rutile SnO2 (P42/mnm), Sc on Sn's site, net spin 1 μB at charge 0 and 0 μB at charge -1 by DD-r2SCAN (remark: from an extrapolated curve; such barriers missed their lab check, and real ones can be far lower) -> Marcus electron-capture barrier, q = 0 0.41 eV, E$_b$,p (classical, CC diagram, q = -1 before capture) 0.00 eV, activation barrier for capture of a hole at charge -1, Marcus model 0.00 eV
V_Al near the Al$_2$O$_3$/Al$_{0.25}$Ga$_{0.75}$N(0001) interface, 4.1 Å into the Al0.25Ga0.75N from interface 2, the N face, (000-1), of Al0.25Ga0.75N against Al2O3, at a site bonded to 4 N by hybrid DFT (HSE06) (remark: one site in one model; the defect moves or rebonds away from this site) -> net spin magnetic moment in charge state +2 1 μ_B, minimum N–N distance across the vacancy (q = +2) 1.44 Å, largest Hirshfeld-projected spin on any one atom, an N atom, charge state +2 0.59 μ_B
bare, unpassivated (001) surface of the monoclinic polymorph of HfO$_2$, Cl atom (bonded to Ta, and to 2 Hf of the surface) of intact adsorbed TaCl5, coverage 0.95 per nm² by r2SCAN on r2SCAN+rVV10 geometries (remark: the surface is metastable, as it has a lower form; at best metastable, as a reacted form is lower) -> ground-state Bader charge of Cl -0.62 e, q$_{Bader}$(Cl) with the core hole (hole charge included) 0.02 e, Bader electrons gained by the adsorbate upon core-hole creation (overestimates the charge transfer) 0.19
zinc-blende GaP, N-O pair ($\mathrm{N_{P}}$–$\mathrm{O_{P}}$), charge 0, Cs symmetry, local vibrational mode: the 3rd highest of 5 by DFT (r2SCAN) -> harmonic wavenumber shift Δν for ¹⁵N-for-¹⁴N substitution at the defect's nitrogen atom -13.3 cm⁻¹
Au at the coincidence interface of Cu(111) with Si-terminated 3C-SiC(111), one solute atom per 0.72 nm², matched at 13:9 surface cells, rotated by 13.9°, SiC strained by -1.4% and -1.4% by DFT-PBEsol (remark: the same calculation in r2SCAN missed its lab check; an idealized interface, with no sites tried inside the SiC; the conductor would break within itself first) -> ΔW$_{sep}$ per solute atom (Rice-Wang), solute on the Cu fracture surface, negative for embrittlement -0.25 eV
gas-phase reaction Hf(CH3)2Cp2 + SiH(NH2)3 → HfH(CH3)2Cp + Si(NH2)3(cyclo[CHCHCHCHCH]), second reactant: a molecular model of a hydride on nitride; surface modeled: silicon nitride by PBE0-D3(BJ)//ωB97X-D3(BJ) (remark: not checked against measurements) -> enthalpy change from reactants to products at 298 K 172.4 kJ mol⁻¹
the reaction SiH3Cl* → SiH2Cl* + H* on Si-terminated NiSi2(111) precovered with 5.2 CH2CHCH2 per nm², 1.15 nm² cell by harmonic transition-state theory on r2SCAN+rVV10//rev-vdW-DF2 (remark: the same calculation in rev-vdW-DF2 missed its lab check on clean surfaces' barriers; the layer has a lower arrangement that the search missed; the surface itself rearranges; the layer rearranges into a higher form than its reference, and a lower one may exist; the search may have missed a lower arrangement of the layer) -> common logarithm of the reaction probability per surface collision from the gas phase at 300 °C, layer blocking not included -11.6
Si-N bond scission by aqueous H$_3$PO$_4$ in Si(OH)$_3$-NHSiH$_3$ (a model cluster for Si3N4), no further explicit waters, etchant at 1 mol/L, associative path by ωB97M-V/SMD//B3LYP-D4 (remark: this method missed its lab check; the change with temperature is unreliable; ωB97M-V's Si-N barriers are far below those from measured etch rates) -> free energy of activation ΔG$_{act}$ (80 °C, max. rise from reactants or any prior minimum) 41.2 kJ mol⁻¹, log₁₀(k$_{TST}$/s⁻¹) per bond (80 °C, [etchant] = 1 M) 6.8, free energy of activation ΔG$_{act}$ (160 °C, max. rise from reactants or any prior minimum) 56.0 kJ mol⁻¹, log₁₀(k$_{TST}$/s⁻¹) per bond (160 °C, [etchant] = 1 M) 6.2
fluorinated wurtzite ZnO(10-10), with 11.9 F per nm², Cl atom (in Cl3Zr; bonded to Zr, and to Zn of the surface) of reacted ZrCl4 (split into Cl3F2Zr (with F2 from the slab, on O and Zn) and Cl (on Zn)), coverage 0.75 per nm² by r2SCAN ΔSCF on r2SCAN+rVV10 geometries (remark: its lab check passed, but had no case like this; the surface is metastable, as it has a lower form; other products may be lower) -> Cl 2p3/2 BE (vs. E$_{vac}$ of the adsorbate-free surface, one-point calibration to experiment) 205.97 eV
4H-SiC (P63mc), B on C's site next to S on C's site, 4H polytype, charge 0, spin 1/2, on the hexagonal site of C and the quasi-cubic site of C, about C1 symmetry, nucleus: C with 4 Si at 1.84 to 1.90 Å, 1.84 Å from the atom with the most spin by hybrid DFT (HSE06) (remark: probably depends on the cell's size; rough, as it's sensitive to the k-mesh) -> ¹³C Fermi contact term a 29.5 MHz, ¹³C anisotropic hyperfine parameter b (A∥ = a + 2b) 1.44 MHz
CrF$_3$(01$\bar{1}$2) (5-fold-coordinated site), reaction Cr(acac)3* → Cr vacancy + Cr(acac)3(g) at a top Cr atom (originally bonded to 5 F), 1.27 nm² cell by rev-vdW-DF2//r2SCAN+rVV10 (remark: not checked against measurements; a state may be metastable; crowded by its periodic images; includes a rearrangement of the surface; its electronic state is in doubt) -> ΔE$_{des}$ of the etch product 2.92 eV
CH$_3$CH$_2$CHCH$_2$ adsorbed on the Ir (100) facet by rev-vdW-DF2 (remark: this method missed its lab check on binding energies) -> Gibbs free energy change on adsorption (harmonic) at 200 °C and 10 Pa -0.47 eV, Gibbs free energy change on adsorption (harmonic) at 300 °C and 10 Pa -0.19 eV, Gibbs free energy change on adsorption (harmonic) at 400 °C and 10 Pa 0.08 eV